Computed values

Q: What does PBEsol+SOC give for Ce3CoSn (Pm-3m, #221)?
A: The magnetic moment is 0.30 μB per atom.